Computed values

crystal & space group & theory & remark & energy of mixing from Ba2H3NSe6 and Sr2H3NSe6 in the P-62m structure [meV/atom] \\
\hline
Ba₃H₆N₂Se₁₂Sr & #174 & PBE+D3(BJ) & doubtful: it includes the strain energy of another functional's geometry & 2.052 \\